DFT results

HfGeSi4N8 [P1]
functional: PBE
remark: doubtful: it includes the strain energy of another functional's geometry
energy of mixing from GeSi2N4 and HfSi2N4 in the Cc structure: 64.32 meV/atom